r2SCAN run on TaNb3C5 in #8 finished: average DOS within approximately ±0.4 eV of the Fermi level = 0.363 states/eV per atom, energy relative to the composition-weighted average of Ta4C5 and Nb4C5 in their I4/m forms = 0.262 meV per atom
BEEF-vdW run on Rb2CaZn2Se4 (010) surface in #12, slab thickness = 6.2 Å finished: valence band maximum below the vacuum level = 3.8 eV
MACE-MPA-0 (machine-learned potential) run on V8Mo in #139 finished: formation energy per atom = 0.0 eV atom⁻¹
r2SCAN run on scandium thiophosphate (ScPS4), nanosheet finished: valence band maximum below the vacuum level = 6.8 eV
vdW-DF3-opt2 run on SrCa2Al in P4/mmm, (110) surface, 5.3 Å film finished: average DOS within approximately ±0.2 eV of the Fermi level = 1.077 states/eV per atom
HSE06 run on Ag7AuSn in #44 finished: average DOS within approximately ±0.4 eV of the Fermi level = 0.228 states/eV per atom, energy relative to the composition-weighted average of Au8Sn and Ag8Sn in their I4/mmm forms = -18.65 meV per atom
LDA run on Sc4SSe5 in #12, neutral S-on-Se antisite (SSe) (site 1 of 3), 30-atom simulation cell, with respect to the elemental phases (remark: doubtful: it includes the strain energy of another functional's geometry) finished: ΔEf = -0.4 eV
rev-vdW-DF2 run on 1T-titanium ditelluride, Ga incorporated on the Ti sublattice (GaTi), 1/9 substitution finished: substitutional energy = 2.3 eV
HSEsol run on RbKCl4 in P-1 finished: calculated band gap Eg = 3.7 eV
HSE06 run on zinc peroxide (ZnO2) in #205, (001)-oriented surface, slab thickness = 7.3 Å finished: valence band maximum below the vacuum level = 6.1 eV
rVV10 run on Zr5S2Se8 in P-1, As substituting for S, 1 in 4 finished: substitutional energy = 2.4 eV
PBEsol run on HfTi2GeO8 in #8, In incorporated on the Ti sublattice (InTi) (5-fold site), 1/6 substitution finished: calculated electronic gap between occupied and empty levels = 0.260 eV
PBEsol run on PtSbSe (010) surface in #31, slab thickness = 5.2 Å finished: work function = 4.1 eV
LDA run on UCo2Ge2 in #139, Cu incorporated on the Co sublattice (CuCo), 1/10 substitution (remark: doubtful: it includes the strain energy of another functional's geometry) finished: substitutional energy = 0.6 eV
HSE06 run on YGaAl6N8 in #111, neutral vacancy on the Al sublattice (VAl) (site 2 of 3), calculated in a cell of 32 atoms finished: calculated width of the largest electronic gap close to EF = 1.456 eV, calculated electronic gap between occupied and empty levels = 0.000 eV, M_tot per cell = 3 Bohr magnetons, maximum site-projected spin moment = 0.532 Bohr magnetons
PBEsol run on BiAl2BO6 in #5 finished: cell volume per atom = 12 A^3/atom